Calculated properties

Hg₂GeSiAs₄ (I-4, No. 82) | HSE06 with spin-orbit coupling | decrease in the HSE06 bandgap on including SOC 0.08 eV
Zr₂Sb₂O₇ (Cc, No. 9) | HSE06 | calculated energy band gap 4.04 eV
Ti₂TaC (C2/m, No. 12) | r2SCAN | density ρ 8.28 g/cc | formation energy ΔEcp relative to the most competing phases 48 meV per atom | cohesion energy 6.75 eV/atom | N(EF) 0.67 per eV per atom
TiTaN₂ (R-3m, No. 166) | r2SCAN | density ρ 10.58 g/cc | formation energy ΔEcp relative to the most competing phases 157 meV per atom | cohesion energy 7.05 eV/atom | N(EF) 0.41 per eV per atom
Ti₆MnGe (Pmna, No. 53) | r2SCAN | net spin moment 0.00 μB per atom
K₂MoBr₆ (P4/mnc, No. 128) | r2SCAN+U+rVV10 | calculated energy band gap 1.09 eV
NiAl₃O₆ (P1, No. 1) | HSE06 | calculated energy band gap 2.27 eV
FeGe₄As (P3m1, No. 156) | r2SCAN | maximum local magnetic moment 3.31 μ_B | saturation magnetisation μ_0M_s 0.00 T | magnitude of the spin polarisation P at the Fermi energy 0.00 % | energy by which FM order is favored over the best competing order -184 meV per magnetic atom
Ti₄Mn₃Ga (Im-3m, No. 229) | PBEsol | maximum local magnetic moment 0.52 μ_B | saturation magnetisation μ_0M_s 0.09 T | magnitude of the spin polarisation P at the Fermi energy 27 % | energy by which FM order is favored over the best competing order 5 meV per magnetic atom
CrTc₂O₂F₇ (C2/c, No. 15) | r2SCAN+U | compression modulus 37 GPa
Ca₃YAlTi₃O₁₂ (Pc, No. 7) | B3LYP | volume 11.1 Å3/atom
Mn₄AlSnGe (C2/m, No. 12) | r2SCAN | volume 16.5 Å3/atom